Computed values

Calculations on Sc₅GeSe₅ (0 1 0) (C2/m) with r²SCAN+rVV10 yield a surface energy of 0.69 J/m².

Calculations on Nb₅SiB₂ T2 phase (0 0 1) with r²SCAN yield a surface energy of 2.67 J/m².

With r²SCAN, we obtain for hexagonal Gd(OH)₃ (10-10) a surface energy of 0.39 J/m².

Calculations on Pd₄Au₅ (3 0 1) (I4/mmm) with r²SCAN yield a surface energy of 1.21 J/m².

Calculations on Ag₂InGaSe₄ (1 0 2) (I-4) with r²SCAN+rVV10 yield a surface energy of 0.50 J/m².

Calculations on pyrite-type ZnSe₂ (2 1 0) (Pa-3) with r²SCAN+rVV10 yield a surface energy of 0.45 J/m².

Calculations on Si₂BP (1 1 0) (Pna2₁) with r²SCAN (remark: may be polar) yield a surface energy of 1.46 J/m².

Calculations on Ba₂SrTi₂O₇ (0 0 1) (I4/mmm) with r²SCAN yield a surface energy of 0.40 J/m².

Calculations on SbP (0001) (R3m) with r²SCAN+D4 yield a surface energy of 0.35 J/m².

With r²SCAN, we obtain for Ba₆ZrO₈ (4 1 0) (Fm-3m) a surface energy of 0.58 J/m².

With r²SCAN, we obtain for MgCd₃S₄ (3 3 1) (P-43m) a surface energy of 0.66 J/m².

With r²SCAN+rVV10, we obtain for CuSc₂Se₄ (1 0 0) (Fd-3m) a surface energy of 0.68 J/m².